According to r²SCAN on r²SCAN+rVV10 geometries, one Ar atom in HfO2 (amorphous) (most favorable site in one cell, center to nearest glass atom 2.34 Å before insertion, shortest contact after insertion 2.57 Å for Ar–O) (remark: not checked against measurements; a learned potential made the glass; bonds of the glass change) has a dissolution energy (referenced to the free gas, negative if favorable) of 1.93 eV.